Simulation summary

Q: What does r2SCAN (VASP) give for C on Sb's site at the antiphase boundary on (110) in GaSb (space group F-43m) (charge state -1, relative to its bulk site) (remark: not checked against measurements)?
A: The site energy ΔE with a coordination shell of 3 Ga and 1 Sb, 1.2 Å from the central plane of the planar defect is 0.201 eV, the E_site at d = 3.2 Å from the fault center (next to 4 Ga) is -0.006 eV and the E_site at d = 5.4 Å from the fault center (next to 4 Ga) is -0.002 eV.

Task: estimate the scalar-relativistic r2SCAN result for an isolated pair of neutral Mg and Zr atoms (lowest electronic state found, spin-unrestricted) (remark: spin-contaminated, so the true ground state's may differ).
Answer: N↑ − N↓ at 1.3 Å separation 4, N↑ − N↓ at 1.4 Å separation 4, N↑ − N↓ at 1.5 Å separation 4, N↑ − N↓ at 1.8 Å separation 4 and N↑ − N↓ at 2 Å separation 4

Task: estimate the DFT-HSE06 result for Cu2Sb (space group P4/nmm) (r2SCAN-optimized geometry).
Answer: product of bulk resistivity and electron mean free path for current along a, with constant mean free path 10.7 ×10⁻¹⁶ Ω m², (ρ₀λ)_c, constant mean free path 15.0 ×10⁻¹⁶ Ω m² and resistivity-mean free path product ρλ in the constant-λ approximation (from the orientationally averaged conductivity) 11.8 ×10⁻¹⁶ Ω m²

Q: What does LAK on r2SCAN geometries give for an In atom (bonded to 6 O at 2.05 to 2.34 Å) in In2O3 with an amorphous structure (pristine, quenched model 3) (remark: such values missed their lab check, which had only other elements; a learned potential made the glass)?
A: The ¹¹⁵In quadrupolar coupling constant C_Q is 220 MHz.

Task: estimate the HSE06 on r2SCAN geometries result for a Zn atom (neighbours O at 1.94, 1.96 and 1.98 Å; H at 1.64 Å; nearest metal Zn at 2.85 Å; 1.64 Å from the defect) at interstitial H (charge -1; as H on metal; nearest metals Zn at 1.6 Å, In at 2.1 Å, Zn at 2.1 Å, Ga at 3.0 Å and In at 3.2 Å) in amorphous InGaZnO4 of low density (4.75 g/cm³) (remark: such values missed their lab check; a learned potential made the glass; usually not the lowest form at this charge).
Answer: ⁶⁷Zn NQCC (C_Q) 18.2 MHz and asymmetry ηQ of the quadrupole coupling tensor 0.86

Task: estimate the r2SCAN+rVV10 result for the reaction [C4H9S]* + Hf(MeCp)2Me(OMe) → Me* + [C4H9S]Hf(MeCp)2(OMe) (Hf(MeCp)2Me(OMe) = methoxo(methyl)bis(methylcyclopentadienyl)hafnium) at a full inhibitor layer of butanethiol (bound by BuSH + OH* → C4H9S* + H2O; 3.3 per nm²), less one molecule per cell, on OH-terminated amorphous HfO2 (6.7 OH nm⁻²) (1.19 nm² surface unit cell) (remark: not checked against measurements; one patch of a glass that a learned potential made).
Answer: apparent barrier (transition state vs. separated reactants) 0.49 eV, reaction barrier from the adsorbed state 1.39 eV, reaction energy from the separated reactants to the adsorbed products 0.47 eV and E(separated products) − E(separated reactants) 1.57 eV

Task: estimate the DFT-HSE06 result for Os on the Si site in α-quartz SiO2 (spin state with total moment 2 μB for defect charge -2 and 3 μB for defect charge -3) (remark: a lower electronic state was found; an unsure charge correction; such values missed their lab check).
Answer: Franck–Condon relaxation energy in charge state -2 after a vertical transition from charge state -3 1.48 eV, HR factor, q = -2, starting at the q = -3 geometry 47, effective phonon energy ħΩ in charge state -2, along the -2/-3 configuration coordinate 26 meV, Franck–Condon relaxation energy in charge state -3 after a vertical transition from charge state -2 1.53 eV, HR factor, q = -3, starting at the q = -2 geometry 52 and effective phonon energy ħΩ in charge state -3, along the -2/-3 configuration coordinate 25 meV

Task: estimate the transition-state theory on r2SCAN-D4//PBE0-D3(BJ) result for the gas-phase reaction BiH2(OiPr) → BiH + iPrOH (remark: not checked against measurements; the products need a change of spin).
Answer: log10 of the first-order rate coefficient at the high-pressure limit, in s⁻¹, at 200 °C -2.1, log10 of the first-order rate coefficient at the high-pressure limit, in s⁻¹, at 300 °C 0.6 and log10 of the first-order rate coefficient at the high-pressure limit, in s⁻¹, at 400 °C 2.5

Task: estimate the r2SCAN on HSE06 geometries result for a Si-on-Hf antisite in hafnon (HfSiO4) (charge +2, spin 1, about C1 symmetry, nucleus: Si with 5 O at 1.70 to 1.91 Å and 1 Si at 2.52 Å, part of the defect, 2.68 Å from the atom with the most spin) (remark: a lower, rearranged state exists).
Answer: integrated spin magnetization in the atom's Voronoi volume -0.004 electrons

Q: What does DFT-PBEsol give for O at the Σ5 (001) twist GB in fcc Rh (solute coverage of one atom per 0.72 nm²) (remark: only its sign in r2SCAN was checked against measurements)?
A: The solute-induced change in the work of separation per solute atom in the Rice-Wang model, lowest-energy site on either fracture surface (negative = embrittling) is -2.42 eV.

Q: What does r2SCAN+rVV10 give for a single B adatom on Ir(111) (remark: this method missed its lab check on barriers)?
A: The ΔE_hop, easy direction is 0.597 eV.

Task: estimate the r2SCAN on PBEsol geometries result for randomly placed Si vacancies in HfSi2 (space group Cmcm) (concentration 9% on the silicon sublattice, 5.9 per 100 sites overall).
Answer: approximate percentage of the projected density of states at EF on Hf atoms 74 % and approximate percentage of the projected density of states at EF on Si atoms 26 %

Task: estimate the rev-vdW-DF2//r2SCAN+rVV10 result for the reaction HfH2* + 2 F* → Hf vacancy + HfH2F2(g) at a top Hf atom (originally bonded to already come out onto the surface, 6.3 Å from its site, and has 6 F) on F-covered monoclinic HfO2(-111), 18.3 F atoms/nm² (for a reconstructed variant of the surface, lateral cell area 1.31 nm²) (remark: not checked against measurements; the surface has many rebuilt forms, and lower ones may exist; the surface is metastable, as it has a lower form).
Answer: etch product desorption energy 2.33 eV

Task: estimate the ωB97M-V//ωB97X-D3(BJ) result for the gas-phase dissociative ionization e⁻ + c-C4H6F2 → C4H5F2⁺ (SMILES FC1(F)[CH]CC1) (rearranged) + H + 2 e⁻ (parent molecule: 1,1-difluorocyclobutane).
Answer: 0 K thermochemical threshold energy 11.34 eV

Task: estimate the r2SCAN+rVV10 result for tricarbonyl(2,3-dimethylbutadiene)ruthenium adsorbed on a-MoO3 with 4.1 OH/nm² (Mo native oxide model) (1.46 nm² surface unit cell) (remark: an electron probably moves on adsorption; one patch of a glass that a learned potential made).
Answer: nearest-neighbor distance from the molecule's O to surface H 1.97 angstrom and q_Bader of the adsorbed molecule 0.14 e

Task: estimate the vdW-DF2 result for Sn(NMe2)4 adsorbed on bare Cu(111) (coverage 0.67 per nm², reacted: split into SnC6H18N3 (on Cu) and C2H6N (on Cu), 1 Sn-N bond opened) (remark: the same calculation in r2SCAN+rVV10 missed its lab check; other products may be lower).
Answer: reactive adsorption energy E_ads vs. gas-phase adsorbate (more negative = stronger binding) -1.69 eV

Task: estimate the r2SCAN+rVV10//rev-vdW-DF2 result for CH3C(CH2)NH2* → CH3C(CH2)NH* + H* on the Si-terminated NiSi2(111) surface (remark: the same calculation in rev-vdW-DF2 missed its lab check).
Answer: activation barrier relative to the adsorbed reactant 0.61 eV and saddle-point energy with respect to the gaseous reactant -0.72 eV

Q: What does rev-vdW-DF2 give for atomic Si adsorbed on Co/Si-terminated CoSi(100) precovered with 7.7 O per nm² (1.17 nm² surface supercell) (remark: this method missed its lab check on clean surfaces; the layer rearranges into a lower form than its reference; the layer has a lower arrangement that the search missed)?
A: The ΔE_form (ref. SiH4(g) and H2(g)) is -0.22 eV and the change in adsorbate binding energy from the clean surface (positive = weakened, negative = strengthened) is 0.08 eV.

Q: What does DFT-HSE06 give for Sb on Si's site next to interstitial H in diamond cubic Si (space group Fd-3m) (in its lowest form at each charge) (remark: the pair may not be bound)?
A: The relaxation volume in charge state +2 with the Fermi level at the valence band maximum is 20.9 Å³, the relaxation volume (charge state +2, electron reservoir at the CBM) is 15.3 Å³, the minimum dE_f/dε over defect orientations for biaxial tensile strain in the (001) plane, q = +2, EF at the VBM is -163 meV/%, the largest (most positive) strain derivative of the formation energy among defect orientations, (001) biaxial tension, charge state +2, Fermi level at the valence band maximum is -158 meV/%, the lowest slope of formation energy vs. tensile strain among defect orientations, uniaxial stress along [110], charge +2, Fermi level at the valence band maximum is -92 meV/% and the upper limit over orientations of the formation energy vs. tensile strain slope, uniaxial stress along [110], charge +2, Fermi energy at the valence band edge is -61 meV/%.

Q: What does ωB97X-D3(BJ) give for gaseous SbCl3(PH3) (name: trichloro(phosphine)antimony)?
A: The Hirshfeld charge of the antimony atom is 0.45 e, the least positive Hirshfeld partial charge among the chlorine atoms is -0.20 e, the highest Hirshfeld charge on any Cl atom is -0.17 e and the phosphine Hirshfeld charge is 0.09 e.

Task: estimate the harmonic transition-state theory on RPBE//rev-vdW-DF2 result for the reaction Mo(CH2CHCH2)Cp(CO)2* → Mo(CH2CHCH)Cp(CO)2* + H* on Mo(110) precovered with 2.9 CH2CHCH2 per nm² (1.75 nm² surface supercell) (remark: the layer rearranges into a higher form than its reference, and a lower one may exist; the search may have missed a lower arrangement of the layer; only an estimate, as no saddle converged; may be too fast, as any rise to the separated fragments isn't counted).
Answer: log10 γ (reaction probability per gas-phase collision with the surface, no blocking by the layer, 300 °C) -17.3

Q: What does DFT-r2SCAN give for an O atom (bonded to 4 In; 2.91 Å from the defect) at an O vacancy holding one H (charge -1; as H on metal; the missing O was bonded to 3 In; nearest metals In at 1.9 Å, In at 2.0 Å, In at 2.4 Å, In at 2.7 Å and Zn at 4.0 Å) in amorphous In-Zn mixed oxide with a molar In-to-Zn ratio of 5:1 (remark: not checked against measurements; a learned potential made the glass; the structure isn't a minimum in HSE06; it may ionize in a larger cell; metals trap two of the electrons, and in HSE06 such forms are almost never as stable as charge +1; without the cell's charged background, about 0.2 eV higher per unit of positive charge; with the core hole its sign may differ)?
A: The initial-state O 1s core-level binding energy shift relative to the O average in the defect-free film is 0.15 eV and the initial-state chemical shift of the O 1s XPS binding energy from the same atom's defect-free value is 0.20 eV.

Task: estimate the ωB97M-V//ωB97X-D3(BJ) result for gaseous B(SMe)2 (name: bis(methanethiolato)boron) (remark: not checked against measurements).
Answer: adiabatic ionization potential 6.26 eV

Q: What does transition-state theory on optB88-vdW//r2SCAN+rVV10 give for the reaction HfCp(NMe2)3 → C11H22HfN3* + H* (by C-H scission; HfCp(NMe2)3 = (cyclopentadienyl)tris(dimethylamido)hafnium) at a full inhibitor layer of butanethiol (bound by BuSH → C4H9S* + ½ H2; 5.7 per nm²), less one molecule per cell, on clean Ru(0001) (lateral cell area 1.57 nm², under 10 Pa of gas) (remark: not checked against measurements; a higher saddle may lie on the way; a product has no bond to the surface, and might desorb; an unconfirmed saddle; assumes that the H is carried off; with estimated vibrations)?
A: The log10 of the site-normalized net reaction rate in s⁻¹ at 150 °C, with competing channels neglected is -24.1, the log10 of the site-normalized net reaction rate in s⁻¹ at 250 °C, with competing channels neglected is -20.8 and the log10 of the site-normalized net reaction rate in s⁻¹ at 350 °C, with competing channels neglected is -18.6.

Task: estimate the DFT-PBEsol result for rutile TiO2 with 2 In for Ti and 1 O vacancy in 12 formula units (lowest arrangement found, stress-free, space group Pm, the ideal rutile cell's axes a ≤ b, single domain at 0 K and fixed strain) (remark: the same calculation in r2SCAN+rVV10 missed its lab check; the rutile cell can't hold a distortion that may lower it; seems to include a switch that may be irreversible; the cell is polar, so this may be a frozen ferroelectric's response; undoped rutile TiO2 comes out much too soft).
Answer: dielectric constant along c between fields of ±1 MV/cm 140, electric polarisation induced by a 1 MV/cm field in the less polarisable sense of the c axis 5.28 μC/cm2, energy storage density at 1 MV/cm in the stiffer direction along the c axis 2.50 J/cm³, field-induced polarization at 1 MV/cm along c (softer field polarity) 19.41 μC/cm2 and stored energy density W at E = 1 MV/cm (E ∥ c, softer sense) 8.64 J/cm³

Q: What does PBE0-D3(BJ) give for the gas-phase reaction TiCl4 + H2S → TiCl3(SH) + HCl (remark: not checked against measurements; the barrier from the reactants' complex may be much higher)?
A: The one-step activation enthalpy at 298 K relative to the separated reactants is 71.3 kJ mol⁻¹ and the S(TS) − ΣS(separated reactants) at 298 K and 1 bar, one step is -133 J/(mol K).

Task: estimate the transition-state theory on r2SCAN+rVV10 result for the reaction [C5H7O2]* + Ru(cymene)(chd) → [C5H7O2]Ru(cymene)* + chd (Ru(cymene)(chd) = (1,3-cyclohexadiene)(p-cymene)ruthenium) at a full inhibitor layer of acetylacetone (enol) (bound by Hacac + NH2* → C5H7O2* + NH3; 3.4 per nm²), less one molecule per cell, on a-Si3N4 with 4.3 NH2/nm² and 4.3 NH/nm² (lateral cell area 1.16 nm², under 10 Pa of gas) (remark: not checked against measurements; crowded by its periodic images; from a constrained structure, not a true saddle; its edge-sharing tetrahedra may be unusually reactive; one patch of a glass that a learned potential made; the products lie above the transition state; the slab has a lower form; with estimated vibrations).
Answer: activation energy of the reaction from the adsorbed state, from the local Arrhenius slope at 250 °C 2.67 eV, log10 of the frequency factor for reaction of the adsorbed molecule in s⁻¹ at 250 °C 14.2 and base-10 logarithm of the unimolecular rate constant from the adsorbed state in s⁻¹ at 250 °C -11.4

Task: estimate the r2SCAN ΔSCF on r2SCAN+rVV10 geometries result for a surface Si atom (bonded to H and 2 Ge, and to Cl of the adsorbate; 0.8 Å above the adsorbate-free surface's top heavy atom) beside reacted ClF3 (split into Cl (on Si) and 3 × F (on Si)) on Si0.5Ge0.5(100)-(2×1) with the dangling bond of every dimer atom saturated by one H (coverage 0.82 × 10¹⁴ cm⁻²) (remark: one random arrangement of the alloy; other products may be lower).
Answer: EB(Si 2p3/2) (adsorbate-free surface E_vac = 0, calibrated to one experimental line) 105.00 eV, ΔBE(Si 2p3/2) vs. the substrate peak 1.05 eV, Si 2p3/2 XPS shift due to initial-state effects, measured from the substrate's own peak 0.68 eV and final-state relaxation term in BE(Si 2p3/2) − BE(substrate Si 2p3/2) 0.37 eV

Task: estimate the scalar-relativistic Hartree-Fock result for an isolated pair of neutral Kr and Hf atoms (lowest electronic state found, spin-unrestricted) (remark: unlike r2SCAN's).
Answer: N↑ − N↓ at 1.6 Å separation 2

Q: What does DFT-r2SCAN give for B3-type Ga0.75Sc0.25N with La at 8.33% cation-site occupancy (cell and ions relaxed to zero stress, single Ga32Sc12La4N48 SQS cell) (remark: not checked against measurements)?
A: The lattice constant a is 4.679 angstrom.

Task: estimate the transition-state theory on ωB97M-V//PBE0-D3(BJ) result for the gas-phase reaction SiMe(NMe2)3 → SiHMe(NMe2)2 + MeN=CH2 (remark: not checked against measurements).
Answer: log10 of the first-order rate coefficient at the high-pressure limit, in s⁻¹, at 200 °C -24.2, log10 of the first-order rate coefficient at the high-pressure limit, in s⁻¹, at 300 °C -17.7 and log10 of the first-order rate coefficient at the high-pressure limit, in s⁻¹, at 400 °C -13.1

Task: estimate the optB88-vdW//rev-vdW-DF2 result for CHCHC(CHC)CHC(a) → CCHC(CHC)CHC(a) + H(a) on the Co(0001) facet (remark: not checked against measurements).
Answer: ΔE of reaction with adsorbates at infinite separation 0.05 eV